DFT results

At the PBE0-D3(BJ)//ωB97X-D3(BJ) level, the product complex of the gas-phase protolysis WOF4 + HI → WOF3I + HF (singlet) (remark: not checked against measurements) shows an enthalpy at 298 K relative to the separated reactants of 1.3 kJ/mol.
According to PW6B95-D3(BJ)//ωB97X-D3(BJ), the encounter complex in the gas-phase silyl-transfer reaction between Ta(CH3)3Cl2 and Si2H6 yielding Ta(SiH3)(CH3)3Cl and SiH3Cl (multiplicity = 1) (remark: not checked against measurements) has an enthalpy at 298 K relative to the separated reactants of -13.2 kJ/mol.
At the PBE0-D3(BJ)//ωB97X-D3(BJ) level, the In(CH3)2I···Al(CH3)I2 product complex formed by gas-phase ligand exchange between In(CH3)3 and AlI3 (multiplicity = 1) (remark: not checked against measurements) shows an enthalpy at 298 K relative to the separated reactants of -171.4 kJ/mol.
At the r2SCAN-D4//ωB97X-D3(BJ) level, the reactant complex of the gas-phase reaction MoOF4 + cyclo[NHSiH2NHSiH2] → Mo(cyclo[NSiH2NHSiH2])(OH)F4 (singlet; second reactant: a molecular model of a silazane ring of two Si; surface modeled: silicon nitride) (remark: not checked against measurements; a structure keeps a stray imaginary mode) shows an enthalpy at 298 K relative to the separated reactants of -39.1 kJ/mol.
At the PW6B95-D3(BJ)//ωB97X-D3(BJ) level, the reactant adduct in the vapor-phase ligand-exchange step AlH(CH3)2 + SiH2I2 → Al(CH3)2I + SiH3I (multiplicity = 1) (remark: not checked against measurements) shows an enthalpy at 298 K relative to the separated reactants of -35.1 kJ/mol.
At the r2SCAN-D4//ωB97X-D3(BJ) level, the reactant complex of the gas-phase oxidative addition Ir(Me-amd)(CO) + HCl → IrH(Me-amd)Cl(CO) (singlet; Me-amd: N,N'-dimethylacetamidinate) (remark: not checked against measurements) shows an enthalpy at 298 K relative to the separated reactants of -88.4 kJ/mol.
According to PBE0-D3(BJ)//ωB97X-D3(BJ), the reactant complex of the gas-phase abstraction Zn(C2H5)2 + OH → Zn(C2H4)(C2H5) + H2O (doublet) (remark: not checked against measurements) has an enthalpy at 298 K relative to the separated reactants of -169.4 kJ/mol.
According to r2SCAN-D4//ωB97X-D3(BJ), the reactant complex of the gas-phase reaction CH3C(O)OH + SiCl(OSiH3)3 → HCl + Si(OSiH3)3(OC(O)(CH3)) (singlet; second reactant: a molecular model of a chloride; surface modeled: silica) (remark: not checked against measurements) has an enthalpy at 298 K relative to the separated reactants of -35.9 kJ/mol.
According to PW6B95-D3(BJ)//ωB97X-D3(BJ), the NiH(CH2CHCH2)···AlH2(CH2CHCH2) product complex formed by gas-phase ligand exchange between Ni(CH2CHCH2)2 and AlH3 (multiplicity = 1) (remark: not checked against measurements) has an enthalpy at 298 K relative to the separated reactants of -118.3 kJ/mol.
At the ωB97M-V//ωB97X-D3(BJ) level, the pre-reactive complex of the abstraction WO2Cl2 + SiH3 → WO2Cl + SiH3Cl in the gas phase (spin-1/2 state) (remark: not checked against measurements; strong spin-orbit coupling is left out) shows an enthalpy at 298 K relative to the separated reactants of -26.1 kJ/mol.
At the ωB97M-V//ωB97X-D3(BJ) level, the reactant complex for Si(CH3)3(OCH3) + cyclo[OSiH2OSiH2] → Si(CH3)3(OSiH2OSiH2OCH3) in the gas phase (singlet; second reactant: a molecular model of a siloxane ring of two Si; surface modeled: silica) (remark: not checked against measurements) shows an enthalpy at 298 K relative to the separated reactants of -31.9 kJ/mol.
At the PBE0-D3(BJ)//ωB97X-D3(BJ) level, the reactant complex of the gas-phase ligand exchange AlH(CH3)2 + Al(C2H5)3 → Al(C2H5)(CH3)2 + AlH(C2H5)2 (singlet) (remark: not checked against measurements) shows an enthalpy at 298 K relative to the separated reactants of -99.6 kJ/mol.
At the ωB97M-V//ωB97X-D3(BJ) level, the product complex of the gas-phase reaction Hf(N(CH3)2)3Cp + HOSiH2OSiH2OH → Hf(OSiH2OSiH2OH)(N(CH3)2)2Cp + HN(CH3)2 (singlet; second reactant: a molecular model of a pair of neighbouring silanols; surface modeled: silica) (remark: not checked against measurements) shows an enthalpy at 298 K relative to the separated reactants of -183.5 kJ/mol.
At the ωB97M-V//ωB97X-D3(BJ) level, the product complex of the gas-phase silylation Cu(P(CH3)3)(acac) + SiH4 → Cu(P(CH3)3)(SiH3) + Hacac (singlet; Hacac: acetylacetone (enol), acac: acetylacetonate) (remark: not checked against measurements) shows an enthalpy at 298 K relative to the separated reactants of 43.7 kJ/mol.
According to PW6B95-D3(BJ)//ωB97X-D3(BJ), an oxidative-addition intermediate for Co(CO)2(NO)(g) + Si2H6(g) → Co(SiH3)2(CO)2(NO)(g) (singlet, with both the reactant and the product bonds) (remark: not checked against measurements; spin-contaminated) has an enthalpy at 298 K relative to the separated reactants of -49.2 kJ/mol.
According to PW6B95-D3(BJ)//ωB97X-D3(BJ), the encounter complex in the gas-phase silyl-transfer reaction between RhCl(PF3)2 and Si2H6 yielding Rh(SiH3)(PF3)2 and SiH3Cl (multiplicity = 1) (remark: not checked against measurements) has an enthalpy at 298 K relative to the separated reactants of -127.8 kJ/mol.
According to ωB97M-V//ωB97X-D3(BJ), the reactant complex of the gas-phase reaction MoCl5 + HOSiH2OSiH2OH → Mo(OSiH2OSiH2OH)Cl4 + HCl (doublet; second reactant: a molecular model of a pair of neighbouring silanols; surface modeled: silica) (remark: not checked against measurements) has an enthalpy at 298 K relative to the separated reactants of -70.3 kJ/mol.
At the PW6B95-D3(BJ)//ωB97X-D3(BJ) level, the reactant complex of the gas-phase abstraction Ir(EtCp)(cod) + H → Ir(cyclo[CH2CH2CHCHCH2CHCHCH])(EtCp) + H2 (doublet; cod: 1,5-cyclooctadiene) (remark: not checked against measurements) shows an enthalpy at 298 K relative to the separated reactants of -0.7 kJ/mol.
At the PBE0-D3(BJ)//ωB97X-D3(BJ) level, the IrClF5···BCl2F product complex formed by gas-phase ligand exchange between IrF6 and BCl3 (quartet electronic state) (remark: not checked against measurements; strong spin-orbit coupling is left out) shows an enthalpy at 298 K relative to the separated reactants of -101.0 kJ/mol.
According to ωB97M-V//ωB97X-D3(BJ), the reactant adduct in the vapor-phase protolysis step TaF5 + N2H4 → Ta(NH2NH)F4 + HF (multiplicity = 1) (remark: not checked against measurements) has an enthalpy at 298 K relative to the separated reactants of -137.8 kJ/mol.
According to r2SCAN-D4//ωB97X-D3(BJ), the reactant complex of the gas-phase protolysis Co(tmeda)Cl2 + CH3OH → Co(tmeda)(CH3O)Cl + HCl (quartet; tmeda: tetramethylethylenediamine) (remark: not checked against measurements) has an enthalpy at 298 K relative to the separated reactants of -44.8 kJ/mol.
According to PW6B95-D3(BJ)//ωB97X-D3(BJ), the pre-reactive complex in the gas-phase insertion reaction of MoF5 with SiCl2 to give Mo(SiCl2F)F4 (spin-1/2 state) (remark: not checked against measurements) has an enthalpy at 298 K relative to the separated reactants of -95.3 kJ/mol.
According to PBE0-D3(BJ)//ωB97X-D3(BJ), the product complex of the gas-phase reaction Hf(CH3)2Cp2 + SiCl(OSiH3)3 → Hf(CH3)Cp2Cl + Si(CH3)(OSiH3)3 (singlet; second reactant: a molecular model of a chloride; surface modeled: silica) (remark: not checked against measurements) has an enthalpy at 298 K relative to the separated reactants of -144.9 kJ/mol.
At the ωB97M-V//ωB97X-D3(BJ) level, the reactant complex of the gas-phase abstraction Mo((CH3)3CN)2(N(CH3)2)2 + H → Mo(CH3C(CH2)(CH3)N)((CH3)3CN)(N(CH3)2)2 + H2 (spin-1/2 state) (remark: not checked against measurements) shows an enthalpy at 298 K relative to the separated reactants of -48.2 kJ/mol.